Compound & System & Functional & Remark & Result \\
\hline
interstitial H near the interface of amorphous HfO2 on amorphous In3GaZn2O8 & 1.7 Å into the amorphous HfO2 from interface 1, bonded to 1 O at charge +1, bonded to 1 In + 1 Zn at charge -1 & TASK & one site in one model; its depth differs with its charge; the same calculation in HSE06 missed its lab check & defect level (+1/-1) above E_V of a-In3GaZn2O8 1.99 eV \\
an O vacancy near the interface of amorphous Al2O3 on amorphous In3GaZn2O8 & 0.1 Å into the amorphous In3GaZn2O8 from interface 1, at a site bonded to 1 Al + 1 Ga + 1 In & TASK & one site in one model; one charge is only metastable; a lower structure may be missing; the same calculation in HSE06 missed its lab check & defect level (+2/+1) above E_V of a-In3GaZn2O8 3.08 eV \\